{"formula": "orthorhombic LaScZrPt₂", "sg": "F222, No. 22", "xc": "MS-B86bl", "computed band gap [eV]": 0.0}
{"formula": "tetragonal CoNi₂Cu(110) surface", "sg": "P4/mmm, No. 123", "case": "7.0-Å-thick slab", "xc": "hybrid DFT (HSE06)", "remark": "doubtful: the cells may be in different spin or electronic states, so their differences needn't come from the stated change", "DOS near E_F (about ±0.2 eV) [states/eV per atom]": 0.182, "spin polarization near E_F [%]": -3.77, "maximum site-projected spin moment [Bohr magnetons]": 1.965}
{"formula": "Li2ScMnSe4", "sg": "P2/m", "case": "S substituting for Se (next to 3 Li, 2 Mn and 1 Sc), 1 in 16", "xc": "DFT (r2SCAN)", "remark": "doubtful: it includes the strain energy of another functional's geometry", "ΔE_sub [eV]": -0.3}
{"formula": "trigonal Li₂PdBr₆", "sg": "P3̄1m, No. 162", "case": "neutral vacancy on the bromine sublattice (V_Br), 27-site supercell", "xc": "GW (G0W0 from r2SCAN)", "computed largest E_g near the Fermi energy [eV]": 2.084, "computed E_LUMO − E_HOMO [eV]": 2.084}
{"formula": "CdSiP2", "sg": "I-42d", "xc": "DFT (PBEsol)", "ΔE_f [eV/atom]": -0.2, "expt.": "formation enthalpy -108.8 kJ/mol, or -0.2819 eV/atom"}
{"formula": "tetragonal TiW₂(001) surface", "sg": "I4/mmm, No. 139", "case": "14.2-Å-thick slab", "xc": "MVS", "WF [eV]": 4.0}
{"formula": "triclinic Mg₂SiGeO₆", "sg": "P1, No. 1", "case": "neutral vacancy on the magnesium sublattice (V_Mg) (4-fold site), 30-atom simulation cell, with respect to the elemental phases", "xc": "DFT (r2SCAN)", "defect formation energy [eV]": 6.4}
{"formula": "ZrPd6Au2", "sg": "C2/m", "case": "(100) surface, 12.6 Å film", "xc": "EAM (force field)", "surface energy [J/m^2]": 1.5}
{"formula": "hexagonal Mo₄Co₃", "sg": "P6/mmm, No. 191", "xc": "DFT (LDA)", "DOS near E_F (about ±0.4 eV) [states/eV per atom]": 1.068, "Hill shear modulus [GPa]": 131.5, "E_VRH [GPa]": 345.6, "second-order elastic constant C11 [GPa]": 487.7, "second-order elastic constant C12 [GPa]": 266.1, "second-order elastic constant C13 [GPa]": 161.8}
{"formula": "monoclinic BiSb₅SeTe₈", "sg": "Cm, No. 8", "case": "ultrathin sheet, number of layers: 1", "xc": "HSE06+D3", "remark": "doubtful", "ionization potential [eV]": 5.2}
{"formula": "HgGaAlS3Se", "sg": "P1", "case": "neutral Se-on-Hg antisite, 35-atom cell", "xc": "hybrid DFT (HSE06)", "computed largest E_g near the Fermi energy [eV]": 2.259, "computed E_LUMO − E_HOMO [eV]": 2.259}
{"formula": "Ag2Cu", "sg": "P3m1", "case": "In substituting for Ag (site 6 of 6), 1 in 24", "xc": "HISS", "DOS near E_F (about ±0.4 eV) [states/eV per atom]": 0.240}
{"formula": "AgCu2Al", "sg": "Pmmn", "case": "(001) surface, 14.0 Å film", "xc": "DFT (r2SCAN)", "surface energy [J/m^2]": 1.1}
{"formula": "monoclinic Li₄SeO₅", "sg": "C2/c, No. 15", "xc": "HSE12s", "computed band gap [eV]": 5.3}
{"formula": "Mn5Co3", "sg": "Cmmm", "case": "neutral Mn-on-Co antisite (next to 2 Co and 10 Mn), 32-atom cell, Mn-rich", "xc": "DFT (PBEsol)", "remark": "doubtful: the cells may be in different spin or electronic states, so their differences needn't come from the stated change", "defect formation energy [eV]": 0.0}
{"formula": "tetragonal La₅AgSn₂", "sg": "I4/mmm, No. 139", "case": "neutral lanthanum-on-silver antisite (La_Ag), 32-site supercell", "xc": "hybrid DFT (HSE06)", "DOS near E_F (about ±0.4 eV) [states/eV per atom]": 0.846}
{"formula": "tetragonal Ag₈Sn", "sg": "I4/mmm, No. 139", "xc": "DFT (PBEsol)", "DOS near E_F (about ±0.4 eV) [states/eV per atom]": 0.271}
{"formula": "CaIr2Sn2", "sg": "P4/nmm", "case": "neutral Sn-on-Ir antisite (5-fold site), 30-atom cell", "xc": "DFT (r2SCAN)", "mean outward displacement of first-shell atoms from the defect site [angstrom]": 0.205, "maximum atomic displacement in the host lattice [angstrom]": 0.803}
{"formula": "orthorhombic Cu₅Ge", "sg": "Cmmm, No. 65", "case": "neutral copper-on-germanium antisite (Cu_Ge), Ge-rich limit, 36-atom supercell", "xc": "DFT (PBEsol)", "defect formation energy [eV]": 0.1}
{"formula": "tetragonal YSi₃", "sg": "I4/mmm, No. 139", "case": "substitutional lutetium on the yttrium site (Lu_Y) (17-fold site), substitution level 1/8", "xc": "DFT (r2SCAN)", "DOS near E_F (about ±0.4 eV) [states/eV per atom]": 0.335}
{"formula": "tetragonal Co₃PdNi₂(110) surface", "sg": "P4/mmm, No. 123", "case": "3.5-Å-thick slab", "xc": "PET-OMat-S (machine-learned potential)", "surface energy [J/m^2]": 2.1}
{"formula": "rhombohedral MnPdS₂(101̄0) surface", "sg": "R3̄m, No. 166", "case": "5.4-Å-thick slab", "xc": "hybrid DFT (HSE06)", "remark": "doubtful: it includes the strain energy of another functional's geometry", "surface energy [J/m^2]": 0.3}
{"formula": "Cd4ZnS4Te", "sg": "I-4m2", "case": "(100) surface, 6.2 Å film", "xc": "DFT (r2SCAN)", "ionization potential [eV]": 5.3}
{"formula": "tetragonal TiIrO₄(110) surface", "sg": "I4₁md, No. 109", "case": "9.3-Å-thick slab", "xc": "HSE12s", "remark": "doubtful: this k-mesh is coarse for a metal", "CBM depth below vacuum [eV]": 6.9}
{"formula": "HfZrN2O", "sg": "I4mm", "case": "(100) surface, 4.0 Å film", "xc": "TM", "CBM depth below vacuum [eV]": 2.0}
{"formula": "hexagonal La₃MnAlS₇", "sg": "P6₃, No. 173", "xc": "LDA+U", "remark": "not the ground state", "maximum site-projected spin moment [Bohr magnetons]": 4.463}
{"formula": "rhombohedral Ba₃SrPd₂Au", "sg": "R3m, No. 160", "xc": "DFT (r2SCAN)", "ΔE_f [eV/atom]": -0.5}
{"formula": "Zr5Mo", "sg": "P4/mmm", "xc": "DFT (PBEsol)", "DOS near E_F (about ±0.2 eV) [states/eV per atom]": 1.571}
{"formula": "trigonal Sr₃Cu₂Zn₂As₄", "sg": "P3̄m1, No. 164", "case": "substitutional mercury on the copper site (Hg_Cu), substitution level 1/6", "xc": "SOGGA", "DOS near E_F (about ±0.4 eV) [states/eV per atom]": 0.179}
{"formula": "trigonal Ti₂Co₃Ga(101̄0) surface", "sg": "P3̄m1, No. 164", "case": "7.1-Å-thick slab", "xc": "DFT (r2SCAN)", "remark": "doubtful", "magnetic moment per atom [Bohr magnetons per atom]": 0.4}
{"formula": "monoclinic V₉Mo₂", "sg": "C2/m, No. 12", "xc": "vdW-DF3-opt2", "volume per atom [Å^3/atom]": 14}
{"formula": "CsRb2K2LiBi2", "sg": "R-3m", "xc": "mBEEF", "computed band gap [eV]": 0.7}